Simulation summary

Q: What does r²SCAN+rVV10 give for ordered Mg0.25Hg0.75O (space group P-1, no. 2)?
A: The cell volume per atom is 15 A^3/atom.